Computed values

| Crystal | Case | Method | Remark | Energy relative to the same capacitor with a film that started polar [meV per formula unit] |
|---|---|---|---|---|
| shorted capacitor with O-ended IrO2(100) electrodes on both sides of monoclinic (P21/c) ZrO2 (001) | 8 cation planes thick, clamped to the polar phase's lattice, twofold axis a along the polar phase's long axis, rutile IrO2 strained to fit the film, single domain | RPBE on r2SCAN+rVV10 geometries | not checked against measurements; an electrode reconstructed; an electrode reconstructed in the reference capacitor; an interface reacted in the reference capacitor; the film didn't stay polar in the reference capacitor | -12 |